compound & system & functional & remark & result \\
\hline
reaction CFCl₂Br(g) + e⁻ → CFCl₂⁻(g) + Br(g) & - & CCSD(T)//ωB97X-D3(BJ) & not checked against measurements & reaction threshold energy from thermochemistry at 0 K 0.43 eV \\
surface-bound SiBr₂Cl₂ on silicon-terminated tetragonal WSi₂(112) & - & rev-vdW-DF2 & this method missed its lab check on binding energies & ΔG_ads (harmonic approximation, 200 °C, 10 Pa) 0.82 eV; ΔG_ads (harmonic approximation, 300 °C, 10 Pa) 1.08 eV; ΔG_ads (harmonic approximation, 400 °C, 10 Pa) 1.33 eV \\
gas-phase dissociative ionization e⁻ + Ru(cod)(CO)3 → Ru(CO)3⁺ + cod + 2 e⁻ & cod: 1,5-cyclooctadiene & PBE0-D3(BJ)//ωB97X-D3(BJ) & not checked against measurements & reaction threshold energy from thermochemistry at 0 K 9.96 eV \\
OH-terminated amorphous SiO₂ (4.1 OH nm⁻²) & reaction O-H* + MoO2Cl2 → O-MoO2Cl* + HCl at a full inhibitor layer of pyridine (bound by pyridine → pyridine*; 2.1 per nm²), A = 1.45 nm², P = 10 Pa & transition-state theory on r2SCAN+rVV10 & not checked against measurements; one patch of a glass that a learned potential made; the slab has a lower form; with estimated vibrations & base-10 logarithm of the per-site net rate in s⁻¹ at 250 °C, assuming no competing reactions 0.3; base-10 logarithm of the per-site net rate in s⁻¹ at 400 °C, assuming no competing reactions 0.2; base-10 logarithm of the per-site net rate in s⁻¹ at 550 °C, assuming no competing reactions 0.2 \\
freestanding HfO₂ membrane with (010) faces and 4 cation layers, derived from the centrosymmetric Pbcn polymorph & indexed with a = 4.9 Å, b = 5.7 Å, c = 5.2 Å, no adsorbates & r2SCAN+rVV10 & not checked against measurements & diagonal component of the surface stress tensor along the 4.90 Å cell edge (tension positive) 1.02 N/m; surface stress perpendicular to the 4.90 Å cell edge (tensile positive) 3.39 N/m; absolute value of the shear surface stress τxy with x parallel to the 4.90 Å lattice vector 4.63 N/m \\
a free-standing (001) film of 5 cation layers cut from rutile (P42/mnm) SnO2 & bare & r2SCAN+rVV10 & not checked against measurements & cation layer 1–2 spacing (surface layer = 1, avg. of both sides) 1.361 Å; cation layer 2–3 spacing (surface layer = 1, avg. of both sides) 1.691 Å \\
AlN(101̄0) with NH₂ and H coadsorbed one per site on all first-layer Al and N atoms respectively & band of the antisymmetric Hf-N stretch of N bonded to two C and Hf (mixed with the rock of CH3 bonded to N; one mode per cell) at the reacting site after the step N-H* + Hf(NMe2)4 → N-Hf(NMe2)3* + HNMe2, in-plane cell area of 0.9 nm² & rev-vdW-DF2 & the product may have lower forms; less sure, as it couples to atoms that were held & harmonic frequency 510 cm^-1 \\
bare W(110) & reaction iPrOH → OiPr* + H* (by O-H scission; iPrOH = isopropanol), 1.13 nm² cell, gas at 10 Pa & transition-state theory on r2SCAN+rVV10 & this method missed its lab check on sticking probabilities & activation energy of the reaction from the adsorbed state, from the local Arrhenius slope at 250 °C 0.12 eV; log10(ν / s⁻¹) of the reaction out of the adsorbed state at 250 °C 12.4; base-10 logarithm of the unimolecular rate constant from the adsorbed state in s⁻¹ at 250 °C 11.2; common logarithm of the rate coefficient for the reverse process (per second) at 250 °C -5.1; log10 of the reaction probability per surface collision at 250 °C 0.0 \\